Calculations on TiGa2Sn2 (space group C2/m, #12) with r2SCAN yield an enthalpy of formation of -0.21 eV/atom.
With r2SCAN+rVV10, we obtain for AlZrMoS5 (space group Imm2, #44) an enthalpy of formation of -1.33 eV/atom.
Calculations on Ga2NbO5 (space group P1, #1) with r2SCAN yield an enthalpy of formation of -2.34 eV/atom.
Calculations on Ba2CuTe3 (space group P1) with r2SCAN yield an enthalpy of formation of -1.39 eV/atom.